Compound; Symmetry; Case; Theory; Result
Mo2AsP; P-6m2; neutral Mo-on-As antisite, 36-atom cell; HSE06 hybrid DFT; average DOS within approximately ±0.4 eV of the Fermi level 0.343 states/eV per atom
BeZnSi2P4; I-4; Sb substituting for Zn, 1 in 4; vdW-DF2; substitution energy 4.07 eV
Ta4CS5; C2/m; (1 0 0) facet, film 21.9 angstroms in thickness; DFT (PBEsol); average DOS within approximately ±0.2 eV of the Fermi level 0.236 states/eV per atom
NaAg3TiSe4; P-43m; Cl substituting for Se, 1 in 16; r2SCAN+rVV10; "net spin magnetisation per cell 1 μ_B; maximum atom-resolved spin moment 0.860 μ_B"
ordered FeS0.5Se0.5; P4mm; -; PBEsol+DMFT; "largest persistent d-electron local moment in the paramagnet 0.465 μ_B; highest instantaneous on-site magnetic moment of the d electrons 1.923 μ_B"
Mo3S2Se4; Cm; -; r2SCAN+D3(BJ); mean interlayer distance 6.384 Å
HfTi2Se; Cmcm; (110) surface, 9.9 Å film; HISS; average DOS within approximately ±0.2 eV of the Fermi level 0.345 states/eV per atom
ordered K0.5Na0.5LiTiCrSe4; C2/m; -; r2SCAN meta-GGA; V/N 21.0 Å^3/atom